First-principles data

SrAgNa₂F₈ (P-1) by hybrid DFT (HSE06) → computed bandgap 1.51 eV
YLa₂As₃ (P-3m1) by hybrid DFT (HSE06) → computed bandgap 0.00 eV
ZnSrBaGe (F-43m) by hybrid DFT (HSE06) → computed bandgap 0.00 eV
RbGdSe₂O₈ (C2/m) by hybrid DFT (HSE06) → computed bandgap 6.09 eV